Relaxed structures from a DFT study of interstitial N at the C core of the basal 90° Shockley partial in SiC (P63mc)

They can include metastable forms and reference structures, such as a clean host or a free molecule. Learned potentials proposed many of the starting structures, and made any amorphous part.

The defect in the dipole's cell (C448NSi448, net moment 1 μB), relaxed in r2SCAN:
897
Lattice="19.5304 -20.1947 -1.4829 17.7455 20.1947 1.5496 0 0 12.3107" pbc="T T T"
C 7.006 -2.96 -0.061
Si 5.31 -2.255 -0.066
C 19.095 -17.972 -0.022
Si 20.891 -17.346 -0.015
C 20.978 -15.452 0.003
C 15.686 -15.427 -0.011
Si 17.459 -14.804 -0.002
Si 22.769 -14.824 0.013
C 17.498 -12.911 0.016
C 22.812 -12.919 0.031
Si 15.736 -12.28 0.014
Si 21.04 -12.287 0.026
C 10.428 -10.413 0.02
C 15.738 -10.402 0.029
C 21.053 -10.392 0.04
Si 13.965 -9.785 0.029
Si 19.274 -9.764 0.038
C 8.651 -7.941 0.006
C 13.949 -7.909 0.045
Si 10.422 -7.342 0.029
C 10.414 -5.489 0.046
C 31.813 -5.318 0.028
Si 6.938 -4.833 -0.024
Si 28.182 -4.575 0.034
C 33.734 -2.813 -0.002
C 28.172 -2.601 -0.001
Si 31.967 -2.151 -0.02
Si 26.382 -12.307 0.053
C 26.397 -10.391 0.054
Si 24.618 -9.745 0.05
C 19.256 -7.868 0.053
C 24.618 -7.829 0.062
C 29.974 -7.825 0.051
Si 15.706 -7.273 0.054
Si 21.027 -7.233 0.06
Si 26.401 -7.176 0.064
C 15.661 -5.394 0.075
C 20.976 -5.341 0.078
C 26.387 -5.255 0.077
Si 12.141 -4.809 0.067
Si 17.405 -4.737 0.076
Si 22.744 -4.693 0.087
C 12.092 -2.92 0.093
C 17.295 -2.843 0.096
C 22.629 -2.8 0.115
Si 10.329 -2.306 0.097
Si 15.499 -2.238 0.095
Si 20.804 -2.189 0.105
Si 26.23 -2.074 0.126
C 15.246 -0.35 0.102
C 20.585 -0.305 0.123
Si 13.401 0.25 0.131
Si 18.779 0.319 0.107
Si 24.052 0.371 0.185
C 25.845 -0.219 0.294
C 9.646 -0.515 0.593
C 8.17 -0.551 1.232
C 29.62 -0.195 1.301
Si 4.683 0.299 1.441
Si 31.409 0.385 1.426
Si 18.238 -17.335 1.518
C 18.324 -15.443 1.535
Si 14.83 -14.779 1.53
Si 20.105 -14.813 1.543
C 14.855 -12.897 1.549
Si 13.09 -12.273 1.549
Si 7.771 -7.337 1.54
C 7.785 -5.478 1.528
C 4.425 -2.877 1.48
C 30.999 -2.76 1.531
Si 7.866 -2.394 1.484
Si 2.699 -2.215 1.477
Si 34.667 -2.187 1.532
Si 29.21 -2.051 1.499
C 2.882 -0.318 1.455
C 34.873 -0.293 1.497
Si 36.674 0.331 1.515
C 4.902 2.191 1.474
C 31.583 2.274 1.5
Si 6.736 2.791 1.497
Si 33.356 2.88 1.516
Si 28.164 3.022 1.523
C 6.8 4.694 1.521
C 28.176 4.87 1.539
Si 29.946 5.451 1.538
C 12.205 9.775 1.547
Si 10.429 10.439 1.543
Si 15.775 10.404 1.547
C 15.8 12.307 1.53
C 21.103 12.287 1.538
Si 17.585 12.93 1.53
Si 22.875 12.896 1.541
Si 12.243 12.974 1.528
C 17.644 14.823 1.512
C 22.911 14.773 1.523
Si 14.099 15.484 1.506
Si 19.435 15.452 1.511
C 19.55 17.35 1.487
Si 17.805 17.994 1.482
C 23.645 -15.464 1.554
C 20.15 -12.914 1.561
C 25.482 -12.936 1.587
Si 18.382 -12.286 1.558
Si 23.708 -12.291 1.576
C 13.087 -10.407 1.563
C 18.391 -10.398 1.573
C 23.725 -10.386 1.586
Si 11.313 -9.802 1.56
Si 16.616 -9.772 1.572
Si 21.943 -9.754 1.583
Si 27.291 -9.743 1.596
C 11.303 -7.939 1.567
C 16.597 -7.885 1.589
C 21.932 -7.851 1.596
C 27.297 -7.816 1.6
Si 13.058 -7.298 1.581
Si 18.359 -7.248 1.594
Si 23.71 -7.209 1.603
Si 29.081 -7.169 1.588
C 13.024 -5.424 1.601
C 18.306 -5.361 1.612
C 23.671 -5.31 1.62
C 29.094 -5.235 1.575
Si 9.549 -4.886 1.587
Si 14.759 -4.76 1.608
Si 20.063 -4.717 1.62
Si 30.926 -4.66 1.564
Si 25.45 -4.645 1.626
C 9.565 -3.051 1.63
C 14.658 -2.865 1.63
C 19.946 -2.823 1.64
Si 12.866 -2.269 1.644
Si 18.138 -2.206 1.634
C 17.922 -0.32 1.64
Si 16.102 0.299 1.637
C 15.927 2.193 1.615
C 21.251 2.23 1.631
C 26.429 2.391 1.633
Si 12.286 2.768 1.624
Si 17.695 2.832 1.616
Si 22.988 2.879 1.636
C 12.228 4.67 1.589
C 17.609 4.721 1.597
C 22.92 4.763 1.604
Si 8.608 5.305 1.574
Si 14.013 5.326 1.589
Si 19.375 5.364 1.597
Si 24.663 5.435 1.592
C 8.629 7.231 1.559
C 13.988 7.234 1.571
C 19.337 7.257 1.578
C 24.642 7.305 1.575
C 29.952 7.32 1.557
Si 12.2 7.861 1.563
Si 17.555 7.876 1.571
Si 22.869 7.899 1.576
Si 28.179 7.924 1.56
C 17.549 9.768 1.554
C 22.858 9.772 1.562
Si 21.09 10.4 1.556
Si 26.399 10.389 1.564
C 25.357 -2.745 1.662
Si 23.495 -2.156 1.659
C 12.533 -0.385 1.699
C 23.226 -0.278 1.709
Si 21.427 0.339 1.665
C 10.487 2.116 1.651
Si 10.656 0.219 1.902
Si 26.625 0.546 1.876
Si 7.439 0.211 2.832
Si 28.831 0.549 2.804
C 5.58 -0.356 2.934
C 7.001 -2.984 3.029
Si 5.323 -2.253 3.009
C 32.233 -0.264 2.98
Si 2.046 0.322 2.998
Si 34.031 0.347 3.03
C 7.661 2.115 3.011
C 2.223 2.215 3.009
C 29.006 2.395 3.041
Si 4.034 2.834 3.015
Si 30.764 2.943 3.045
C 14.976 14.839 3.049
Si 16.778 15.464 3.048
C 16.892 17.361 3.027
C 19.093 -17.971 3.057
Si 20.888 -17.343 3.065
C 15.685 -15.427 3.066
C 20.976 -15.45 3.082
Si 17.459 -14.803 3.075
Si 22.767 -14.822 3.092
C 17.498 -12.911 3.093
C 22.811 -12.918 3.11
Si 15.735 -12.28 3.091
Si 21.039 -12.286 3.104
Si 26.385 -12.307 3.13
C 10.429 -10.413 3.096
C 15.737 -10.402 3.106
C 21.053 -10.391 3.118
C 26.399 -10.391 3.132
Si 13.964 -9.782 3.104
Si 19.274 -9.763 3.115
Si 24.619 -9.745 3.128
C 8.65 -7.944 3.084
C 13.946 -7.904 3.117
C 19.257 -7.868 3.13
C 24.618 -7.829 3.14
C 29.974 -7.823 3.128
Si 10.422 -7.349 3.106
Si 15.703 -7.265 3.126
Si 21.028 -7.233 3.137
Si 26.401 -7.176 3.142
C 10.415 -5.498 3.124
C 15.654 -5.381 3.143
C 31.814 -5.318 3.106
Si 6.935 -4.851 3.06
Si 12.144 -4.817 3.144
Si 28.182 -4.575 3.112
C 33.734 -2.813 3.077
C 28.172 -2.601 3.077
Si 31.966 -2.151 3.058
C 34.2 2.237 3.054
C 9.516 4.637 3.123
C 14.932 4.706 3.132
C 20.274 4.738 3.14
C 25.544 4.834 3.132
C 30.809 4.816 3.072
Si 5.917 5.344 3.057
Si 11.313 5.298 3.123
Si 16.707 5.35 3.132
Si 22.029 5.384 3.138
Si 27.299 5.468 3.088
C 11.306 7.221 3.104
C 16.669 7.249 3.114
C 21.995 7.27 3.118
C 27.294 7.329 3.097
Si 9.527 7.872 3.095
Si 14.883 7.87 3.107
Si 20.219 7.884 3.114
Si 25.519 7.918 3.11
C 9.536 9.793 3.083
C 14.881 9.77 3.09
C 20.207 9.768 3.097
C 25.512 9.779 3.104
Si 13.104 10.415 3.084
Si 18.438 10.403 3.09
Si 23.74 10.393 3.099
C 13.127 12.327 3.069
C 18.457 12.298 3.072
C 23.743 12.267 3.084
Si 14.92 12.942 3.066
Si 20.234 12.919 3.073
C 20.288 14.807 3.056
Si 22.068 15.422 3.057
C 20.977 -5.341 3.154
C 26.387 -5.255 3.154
Si 17.402 -4.733 3.15
Si 22.745 -4.693 3.164
C 12.087 -2.932 3.182
C 17.288 -2.84 3.168
C 22.63 -2.799 3.192
Si 10.318 -2.397 3.211
Si 15.491 -2.226 3.168
Si 20.805 -2.188 3.18
Si 26.23 -2.074 3.204
C 15.254 -0.339 3.182
C 20.587 -0.304 3.195
Si 13.418 0.274 3.212
Si 18.782 0.321 3.174
C 13.239 2.168 3.165
C 18.606 2.214 3.158
C 23.867 2.262 3.181
Si 9.527 2.705 3.152
Si 15.016 2.813 3.154
Si 20.357 2.852 3.163
Si 25.569 2.973 3.169
Si 24.052 0.371 3.262
C 25.845 -0.219 3.371
C 9.886 -0.564 3.547
C 8.3 -0.548 4.244
C 29.619 -0.195 4.379
Si 7.894 -2.386 4.545
C 2.92 -0.316 4.524
Si 4.747 0.296 4.496
Si 31.408 0.385 4.504
C 4.926 2.189 4.543
C 17.988 19.89 4.544
Si 18.236 -17.333 4.596
C 23.648 -15.466 4.626
C 18.323 -15.442 4.613
Si 14.83 -14.779 4.608
Si 20.104 -14.811 4.621
C 14.855 -12.897 4.627
C 20.149 -12.913 4.639
Si 13.09 -12.274 4.626
Si 18.381 -12.285 4.636
C 13.088 -10.409 4.639
Si 11.315 -9.807 4.637
Si 16.616 -9.77 4.648
C 11.306 -7.946 4.643
Si 7.77 -7.345 4.62
C 7.784 -5.49 4.609
Si 30.925 -4.66 4.642
C 4.434 -2.873 4.557
C 30.998 -2.759 4.609
Si 2.709 -2.213 4.554
Si 34.666 -2.187 4.611
Si 29.209 -2.051 4.577
C 34.871 -0.293 4.576
Si 36.671 0.332 4.596
C 31.582 2.274 4.577
Si 6.768 2.775 4.554
Si 33.355 2.88 4.594
Si 28.164 3.022 4.601
C 6.811 4.685 4.592
C 28.176 4.87 4.616
Si 8.618 5.297 4.644
Si 29.946 5.45 4.616
C 8.631 7.227 4.634
C 13.991 7.239 4.649
C 29.952 7.319 4.634
Si 12.203 7.865 4.641
Si 17.558 7.879 4.65
Si 28.179 7.924 4.637
C 12.206 9.779 4.625
C 17.55 9.77 4.632
C 22.857 9.77 4.64
Si 10.43 10.441 4.62
Si 15.776 10.406 4.626
Si 21.089 10.398 4.634
Si 26.398 10.386 4.642
C 15.8 12.308 4.609
C 21.1 12.284 4.616
Si 17.584 12.93 4.608
Si 22.872 12.89 4.619
Si 12.243 12.974 4.606
C 17.643 14.823 4.591
C 22.908 14.764 4.602
Si 14.099 15.484 4.584
Si 19.433 15.451 4.591
C 19.547 17.348 4.571
Si 17.804 17.994 4.564
C 25.483 -12.939 4.662
Si 23.709 -12.291 4.652
C 18.39 -10.398 4.65
C 23.725 -10.387 4.663
Si 21.943 -9.755 4.66
Si 27.291 -9.743 4.673
C 16.595 -7.882 4.661
C 21.932 -7.852 4.674
C 27.298 -7.816 4.678
Si 13.06 -7.303 4.656
Si 18.359 -7.248 4.669
Si 23.71 -7.209 4.681
Si 29.081 -7.169 4.666
C 13.03 -5.43 4.675
C 18.307 -5.361 4.685
C 23.671 -5.31 4.698
C 29.094 -5.235 4.653
Si 9.549 -4.914 4.669
Si 14.764 -4.76 4.685
Si 20.064 -4.717 4.695
Si 25.45 -4.644 4.703
C 9.566 -3.083 4.728
C 14.668 -2.866 4.707
C 19.949 -2.824 4.714
C 25.357 -2.745 4.739
Si 12.884 -2.265 4.723
Si 18.144 -2.206 4.705
Si 23.495 -2.156 4.736
C 17.943 -0.32 4.709
Si 16.136 0.306 4.703
Si 21.426 0.339 4.74
C 10.511 2.093 4.723
C 15.945 2.199 4.693
C 21.249 2.23 4.708
C 26.428 2.391 4.711
Si 12.307 2.772 4.7
Si 17.705 2.837 4.694
Si 22.987 2.879 4.713
C 12.235 4.674 4.667
C 17.615 4.726 4.675
C 22.92 4.763 4.681
Si 14.02 5.331 4.666
Si 19.379 5.366 4.675
Si 24.662 5.434 4.669
C 19.339 7.259 4.656
C 24.642 7.305 4.652
Si 22.869 7.898 4.654
C 12.599 -0.378 4.786
C 23.225 -0.278 4.786
Si 10.719 0.192 4.96
Si 26.624 0.546 4.954
Si 7.52 0.211 5.904
Si 28.831 0.549 5.882
C 5.634 -0.354 6.003
C 19.095 -17.97 6.132
Si 20.892 -17.344 6.138
C 15.685 -15.427 6.144
Si 6.943 -4.841 6.136
C 7.023 -2.964 6.102
Si 5.34 -2.247 6.082
Si 31.966 -2.151 6.135
C 32.232 -0.264 6.058
Si 2.065 0.322 6.066
Si 34.028 0.348 6.107
C 7.688 2.113 6.081
C 2.23 2.215 6.081
C 34.199 2.238 6.132
C 29.005 2.395 6.118
Si 4.044 2.831 6.082
Si 30.764 2.943 6.123
C 30.809 4.816 6.15
Si 5.921 5.34 6.127
C 13.127 12.328 6.147
Si 14.92 12.943 6.145
C 14.976 14.839 6.127
C 20.29 14.808 6.134
Si 22.071 15.425 6.135
Si 16.778 15.464 6.127
C 16.891 17.361 6.106
C 20.977 -15.45 6.157
Si 17.459 -14.803 6.153
Si 22.769 -14.824 6.166
C 17.498 -12.911 6.171
C 22.812 -12.919 6.186
Si 15.736 -12.281 6.169
Si 21.039 -12.287 6.182
Si 26.385 -12.308 6.205
C 10.43 -10.414 6.175
C 15.738 -10.403 6.183
C 21.053 -10.392 6.195
C 26.398 -10.392 6.209
Si 13.966 -9.786 6.18
Si 19.274 -9.764 6.192
Si 24.619 -9.745 6.206
C 8.65 -7.948 6.164
C 13.95 -7.911 6.191
C 19.256 -7.868 6.206
C 24.618 -7.829 6.217
C 29.974 -7.824 6.206
Si 10.427 -7.362 6.184
Si 15.705 -7.269 6.201
Si 21.027 -7.233 6.214
Si 26.401 -7.176 6.22
C 10.424 -5.517 6.2
C 15.662 -5.387 6.216
C 20.977 -5.342 6.231
C 26.387 -5.255 6.232
C 31.813 -5.318 6.184
Si 12.153 -4.831 6.218
Si 17.408 -4.736 6.225
Si 22.745 -4.693 6.241
Si 28.182 -4.575 6.19
C 17.305 -2.843 6.241
C 33.733 -2.813 6.154
C 28.171 -2.601 6.155
Si 15.517 -2.228 6.239
C 15.321 -0.34 6.244
C 13.263 2.173 6.239
C 18.607 2.213 6.239
Si 9.552 2.705 6.217
Si 15.032 2.821 6.232
Si 20.358 2.852 6.243
Si 25.568 2.973 6.247
C 9.525 4.637 6.194
C 14.94 4.712 6.21
C 20.275 4.738 6.219
C 25.544 4.834 6.209
Si 11.319 5.302 6.199
Si 16.712 5.354 6.21
Si 22.03 5.384 6.217
Si 27.299 5.468 6.166
C 11.308 7.224 6.181
C 16.672 7.252 6.192
C 21.996 7.27 6.196
C 27.294 7.329 6.174
Si 9.528 7.872 6.17
Si 14.885 7.873 6.185
Si 20.219 7.885 6.193
Si 25.519 7.916 6.187
C 9.537 9.793 6.16
C 14.882 9.771 6.168
C 20.208 9.769 6.176
C 25.512 9.777 6.182
Si 13.105 10.416 6.162
Si 18.438 10.403 6.169
Si 23.739 10.39 6.177
C 18.458 12.299 6.151
C 23.742 12.263 6.162
Si 20.235 12.919 6.151
C 12.107 -2.946 6.253
C 22.631 -2.8 6.269
Si 10.346 -2.409 6.287
Si 20.807 -2.189 6.257
Si 26.229 -2.074 6.282
C 20.59 -0.305 6.273
Si 13.519 0.28 6.255
Si 18.788 0.32 6.252
Si 24.05 0.37 6.34
C 23.866 2.261 6.259
C 25.843 -0.219 6.449
C 9.954 -0.569 6.612
C 8.371 -0.538 7.351
C 29.618 -0.195 7.457
C 4.443 -2.867 7.63
Si 7.921 -2.372 7.624
Si 2.715 -2.211 7.627
C 2.932 -0.315 7.595
Si 4.766 0.297 7.562
Si 31.407 0.385 7.582
C 4.93 2.189 7.611
Si 6.767 2.775 7.618
C 19.552 17.35 7.646
Si 17.808 17.995 7.64
C 17.999 19.891 7.617
Si 18.238 -17.334 7.672
C 23.65 -15.468 7.702
C 18.324 -15.443 7.69
Si 14.83 -14.779 7.686
Si 20.106 -14.813 7.698
C 14.856 -12.897 7.705
C 20.15 -12.914 7.716
C 25.485 -12.941 7.738
Si 13.091 -12.274 7.704
Si 18.382 -12.286 7.714
Si 23.709 -12.293 7.729
C 13.089 -10.409 7.717
C 18.391 -10.399 7.728
C 23.725 -10.388 7.741
Si 11.314 -9.807 7.717
Si 16.616 -9.773 7.725
Si 21.943 -9.755 7.738
C 11.307 -7.946 7.727
C 16.596 -7.886 7.738
Si 7.768 -7.344 7.699
Si 13.065 -7.315 7.731
Si 18.359 -7.25 7.747
Si 29.081 -7.17 7.744
C 7.782 -5.487 7.688
C 13.043 -5.45 7.744
C 29.094 -5.236 7.731
Si 9.552 -4.936 7.736
Si 30.925 -4.66 7.719
C 30.998 -2.76 7.687
Si 34.666 -2.187 7.687
Si 29.209 -2.051 7.655
C 34.873 -0.293 7.651
Si 36.674 0.333 7.668
C 31.582 2.274 7.655
Si 33.355 2.88 7.672
Si 28.164 3.022 7.678
C 6.812 4.684 7.662
C 12.243 4.682 7.743
C 28.176 4.87 7.694
Si 8.617 5.301 7.711
Si 14.023 5.334 7.743
Si 24.662 5.434 7.747
Si 29.946 5.45 7.694
C 8.631 7.229 7.707
C 13.992 7.24 7.726
C 19.339 7.258 7.735
C 24.643 7.304 7.73
C 29.953 7.319 7.712
Si 12.203 7.864 7.72
Si 17.557 7.878 7.729
Si 22.869 7.897 7.732
Si 28.179 7.923 7.715
C 12.206 9.777 7.704
C 17.55 9.77 7.712
C 22.857 9.77 7.718
Si 10.43 10.44 7.698
Si 15.776 10.405 7.705
Si 21.09 10.4 7.712
Si 26.398 10.384 7.721
C 15.8 12.307 7.687
C 21.102 12.287 7.694
Si 17.585 12.93 7.687
Si 22.875 12.893 7.696
Si 12.243 12.974 7.684
C 17.645 14.823 7.669
C 22.914 14.771 7.679
Si 14.099 15.484 7.662
Si 19.436 15.453 7.668
Si 27.291 -9.744 7.75
C 21.932 -7.852 7.752
C 27.297 -7.817 7.755
Si 23.71 -7.209 7.758
C 18.309 -5.363 7.762
C 23.671 -5.31 7.776
Si 14.776 -4.772 7.759
Si 20.066 -4.718 7.773
Si 25.45 -4.645 7.781
C 9.572 -3.117 7.774
C 14.7 -2.88 7.776
C 19.953 -2.825 7.792
C 25.356 -2.745 7.818
Si 12.927 -2.288 7.784
Si 18.151 -2.209 7.783
Si 23.494 -2.156 7.814
C 12.746 -0.389 7.788
C 17.953 -0.322 7.792
Si 16.153 0.301 7.787
Si 21.425 0.338 7.821
C 10.538 2.108 7.789
C 15.94 2.195 7.78
C 21.249 2.229 7.788
C 26.428 2.391 7.788
Si 12.323 2.787 7.772
Si 17.703 2.835 7.777
Si 22.987 2.878 7.792
C 17.613 4.724 7.755
C 22.92 4.763 7.76
Si 19.378 5.365 7.754
C 23.224 -0.278 7.865
Si 10.946 0.231 7.904
Si 26.624 0.546 8.032
Si 7.521 0.233 9.026
Si 28.83 0.549 8.96
C 5.628 -0.348 9.082
C 32.233 -0.264 9.135
Si 2.059 0.323 9.132
C 7.667 2.13 9.149
C 19.096 -17.971 9.209
Si 20.893 -17.346 9.214
C 20.979 -15.452 9.235
C 15.686 -15.427 9.222
Si 17.46 -14.804 9.231
Si 22.77 -14.825 9.244
C 17.499 -12.911 9.249
Si 15.736 -12.28 9.247
C 8.651 -7.945 9.241
Si 6.953 -4.818 9.218
C 7.039 -2.925 9.185
C 33.734 -2.813 9.231
C 28.171 -2.601 9.232
Si 5.342 -2.238 9.158
Si 31.966 -2.151 9.213
Si 34.03 0.348 9.184
C 2.231 2.215 9.155
C 34.2 2.238 9.209
C 29.005 2.395 9.196
Si 4.044 2.83 9.154
Si 30.764 2.943 9.201
C 30.809 4.816 9.228
Si 5.922 5.338 9.201
Si 27.299 5.468 9.244
Si 9.527 7.868 9.247
C 9.536 9.79 9.237
C 14.88 9.767 9.248
Si 13.104 10.414 9.241
Si 18.439 10.403 9.247
C 13.127 12.327 9.225
C 18.46 12.3 9.229
C 23.741 12.265 9.24
Si 14.92 12.942 9.223
Si 20.238 12.922 9.229
C 14.976 14.839 9.205
C 20.294 14.811 9.211
Si 22.076 15.431 9.211
Si 16.778 15.464 9.203
C 16.892 17.361 9.181
C 22.813 -12.92 9.263
Si 21.04 -12.287 9.259
Si 26.384 -12.309 9.283
C 10.429 -10.414 9.254
C 15.739 -10.402 9.261
C 21.053 -10.392 9.273
C 26.398 -10.393 9.286
Si 13.966 -9.785 9.261
Si 19.274 -9.764 9.271
Si 24.619 -9.746 9.283
C 13.948 -7.909 9.275
C 19.256 -7.868 9.285
C 24.618 -7.829 9.295
C 29.974 -7.825 9.284
Si 10.425 -7.354 9.268
Si 15.707 -7.275 9.279
Si 21.027 -7.233 9.293
Si 26.401 -7.176 9.297
C 10.425 -5.503 9.286
C 15.666 -5.398 9.294
C 20.976 -5.342 9.31
C 26.387 -5.255 9.31
C 31.813 -5.318 9.261
Si 12.176 -4.861 9.289
Si 17.411 -4.74 9.305
Si 22.744 -4.694 9.32
Si 28.181 -4.575 9.267
C 12.16 -3.005 9.311
C 17.311 -2.848 9.321
C 22.63 -2.8 9.348
Si 10.393 -2.5 9.298
Si 15.525 -2.244 9.321
Si 20.805 -2.19 9.338
C 15.33 -0.353 9.333
Si 13.539 0.261 9.321
Si 18.783 0.318 9.339
C 13.235 2.147 9.323
C 18.606 2.211 9.32
C 23.866 2.261 9.337
Si 9.511 2.716 9.273
Si 15.014 2.811 9.318
Si 20.357 2.85 9.322
Si 25.568 2.972 9.325
C 9.514 4.642 9.259
C 14.928 4.701 9.289
C 20.274 4.737 9.298
C 25.544 4.834 9.287
Si 11.31 5.291 9.275
Si 16.705 5.348 9.29
Si 22.029 5.383 9.295
C 11.307 7.217 9.259
C 16.668 7.247 9.27
C 21.995 7.27 9.275
C 27.294 7.329 9.253
Si 14.88 7.866 9.265
Si 20.219 7.885 9.271
Si 25.519 7.916 9.266
C 20.208 9.77 9.254
C 25.512 9.777 9.261
Si 23.739 10.391 9.255
Si 26.229 -2.074 9.36
C 10.613 -0.687 9.432
C 20.587 -0.306 9.356
Si 24.05 0.37 9.419
C 25.843 -0.219 9.527
C 29.62 -0.195 10.535
C 8.135 -0.413 10.636
Si 4.721 0.297 10.635
Si 18.239 -17.335 10.75
C 4.435 -2.868 10.702
Si 7.903 -2.311 10.729
Si 2.707 -2.212 10.701
Si 29.209 -2.051 10.732
N 11.267 -0.627 10.713
C 2.905 -0.316 10.664
C 34.874 -0.293 10.728
Si 36.675 0.332 10.745
Si 31.409 0.385 10.66
C 4.919 2.187 10.691
C 31.583 2.274 10.733
Si 6.754 2.778 10.706
Si 33.356 2.88 10.749
C 6.808 4.684 10.743
C 17.645 14.823 10.745
Si 14.099 15.484 10.74
Si 19.436 15.453 10.744
C 19.552 17.35 10.718
Si 17.807 17.995 10.714
C 17.996 19.891 10.688
C 23.648 -15.468 10.782
C 18.325 -15.444 10.768
Si 14.83 -14.779 10.763
Si 20.106 -14.814 10.776
C 14.856 -12.897 10.782
C 20.15 -12.915 10.794
C 25.484 -12.939 10.817
Si 13.09 -12.274 10.782
Si 18.382 -12.287 10.791
Si 23.709 -12.292 10.807
C 13.089 -10.408 10.797
C 18.391 -10.399 10.806
C 23.725 -10.387 10.818
Si 11.314 -9.805 10.796
Si 16.616 -9.772 10.805
Si 21.943 -9.755 10.816
Si 27.291 -9.745 10.828
C 11.306 -7.944 10.806
C 16.595 -7.885 10.82
C 21.932 -7.852 10.83
C 27.297 -7.817 10.833
Si 7.774 -7.333 10.774
Si 13.063 -7.309 10.82
Si 18.358 -7.25 10.827
Si 23.71 -7.209 10.836
Si 29.081 -7.17 10.821
C 7.791 -5.473 10.762
C 13.039 -5.439 10.843
C 18.307 -5.363 10.845
C 29.094 -5.236 10.808
Si 9.55 -4.88 10.824
Si 14.786 -4.791 10.841
Si 30.925 -4.66 10.797
C 30.999 -2.76 10.764
Si 34.667 -2.187 10.764
C 12.739 -0.487 10.842
Si 28.164 3.022 10.756
C 12.201 4.627 10.821
C 17.61 4.721 10.832
C 22.92 4.763 10.838
C 28.176 4.87 10.772
Si 8.613 5.297 10.791
Si 13.997 5.305 10.822
Si 19.376 5.364 10.832
Si 24.662 5.434 10.825
Si 29.946 5.451 10.771
C 8.63 7.225 10.786
C 13.98 7.222 10.804
C 19.337 7.257 10.812
C 24.642 7.305 10.808
C 29.953 7.32 10.79
Si 12.198 7.86 10.796
Si 17.555 7.876 10.807
Si 22.869 7.898 10.81
Si 28.179 7.923 10.793
C 12.205 9.775 10.781
C 17.55 9.768 10.789
C 22.858 9.771 10.797
Si 10.429 10.438 10.776
Si 15.775 10.404 10.782
Si 21.091 10.402 10.79
Si 26.399 10.386 10.799
C 15.8 12.307 10.764
C 21.106 12.291 10.772
Si 17.585 12.931 10.764
Si 22.879 12.901 10.774
Si 12.242 12.973 10.761
C 22.923 14.783 10.757
C 23.671 -5.31 10.854
Si 20.064 -4.718 10.853
Si 25.45 -4.645 10.859
C 9.572 -3.028 10.851
C 14.723 -2.919 10.859
C 19.949 -2.825 10.874
C 25.356 -2.745 10.895
Si 12.96 -2.358 10.862
Si 18.143 -2.21 10.868
Si 23.494 -2.156 10.892
C 17.936 -0.323 10.881
C 23.224 -0.278 10.944
Si 16.126 0.298 10.881
Si 21.425 0.338 10.9
C 10.34 2.084 10.872
C 15.934 2.191 10.857
C 21.25 2.229 10.866
C 26.429 2.391 10.866
Si 12.235 2.693 10.853
Si 17.699 2.832 10.854
Si 22.987 2.878 10.869
Si 26.625 0.546 11.109
Si 9.847 0.256 11.2
Si 28.831 0.549 12.037
C 5.48 -0.354 12.196
C 32.234 -0.264 12.213
Si 7.256 0.232 12.159
Si 2.053 0.32 12.217
C 2.228 2.212 12.235
Si 4.039 2.829 12.24
Si 34.031 0.347 12.261
C 7.608 2.125 12.273
C 34.201 2.237 12.287
C 29.006 2.395 12.274
Si 30.764 2.943 12.279
C 30.81 4.816 12.306
Si 5.92 5.34 12.285
Si 27.299 5.469 12.321
C 11.304 7.214 12.336
C 16.665 7.244 12.346
C 27.294 7.329 12.33
Si 9.526 7.867 12.327
Si 14.878 7.864 12.339
Si 20.218 7.885 12.347
Si 25.519 7.918 12.343
C 9.536 9.789 12.316
C 14.88 9.766 12.322
C 20.208 9.769 12.33
C 25.512 9.779 12.338
Si 13.104 10.414 12.317
Si 18.438 10.403 12.324
Si 23.741 10.395 12.332
C 13.127 12.326 12.302
C 18.459 12.299 12.305
C 23.745 12.271 12.317
Si 14.92 12.942 12.299
Si 20.237 12.922 12.306
C 14.976 14.839 12.282
C 20.291 14.811 12.287
Si 22.073 15.43 12.287
Si 16.778 15.464 12.28
C 16.892 17.362 12.258
C 13.207 2.14 12.395
C 18.605 2.211 12.396
C 23.867 2.261 12.415
Si 9.473 2.738 12.401
Si 14.997 2.8 12.384
Si 20.357 2.851 12.399
Si 25.569 2.973 12.403
C 9.499 4.65 12.361
C 14.92 4.694 12.365
C 20.274 4.737 12.374
C 25.544 4.834 12.365
Si 11.305 5.288 12.355
Si 16.699 5.344 12.364
Si 22.029 5.384 12.372
C 21.995 7.27 12.352
C 17.993 19.89 13.768
